Simulation summary

Task: estimate the r2SCAN+rVV10 result for a surface Si atom (bonded to 3 N, and to Cl of the adsorbate; 0.1 Å below the adsorbate-free surface's top heavy atom; one of 3 alike) beside the adsorbed product of the step HfCl3* → HfCl2* + Cl* (earlier: HfCl4 dissociates at its bond to Cl) on bare β-Si3N4(0001) (coverage 0.67 per nm²) (remark: the surface is metastable, as it has a lower form; the product may have lower forms).
Answer: minimum Si–N bond length 1.68 Å, largest bond length d(Si–N) 1.81 Å and surface–adsorbate Si–Cl bond length 2.02 Å